DFT results

As2Se3 (space group C2/m, no. 12), ε_[100] = -1.5%, uniaxial; rVV10; elastic strain energy: 0.743 meV per atom; stress along the uniaxial loading direction (positive for tension): -0.661 GPa
hawleyite (CdS), ε_[111] = +0.75%, uniaxial; r2SCAN; elastic strain energy: 0.240 meV per atom; stress along the uniaxial loading direction (positive for tension): 0.516 GPa
Cs2PdH4 (cesium palladium hydride) (space group P42/mnm, no. 136), ε_[001] = +2.4%, uniaxial; optB88-vdW; elastic strain energy: 0.568 meV per atom; stress along the uniaxial loading direction (positive for tension): 0.319 GPa
AgHg2GaS4 (silver mercury gallium sulfide) (space group I-42m, no. 121), biaxially strained by +1% in the (001) plane; r2SCAN; elastic strain energy: 0.698 meV per atom; average in-plane stress (tensile positive): 0.470 GPa
In3GaAs4 (indium gallium arsenide) (space group P-4m2, no. 115), biaxially strained by +1.5% in the (110) plane; PBEsol; elastic strain energy: 2.744 meV per atom; average in-plane stress (tensile positive): 1.121 GPa
LuTaO4 (space group P2/c), +1.6% uniaxial strain along [010]; PET-MAD-S 1.6 (machine-learned potential); elastic strain energy: 1.087 meV per atom; stress along the uniaxial loading direction (positive for tension): 1.685 GPa
CdCu2SSe3Sn (space group Cm, no. 8), ε_[010] = +2%, uniaxial; MACE-MPA-0 (machine-learned potential); elastic strain energy: 1.710 meV per atom; stress along the uniaxial loading direction (positive for tension): 1.125 GPa
HfAuGa (space group F-43m), +3% biaxial strain in the (001) plane, other dimensions held; TM; elastic strain energy: 30.72 meV per atom; average in-plane stress (tensile positive): 7.894 GPa